DFT results

Formula	Case	Theory	Binding energy of one added He atom [eV]	Volume that one added He atom takes up [Å³]	Change of the cell's net moment with one He atom added [μB]
ilmenite-type magnesium metasilicate	He_i defect	DFT (r2SCAN)	-1.78	2.8	0.00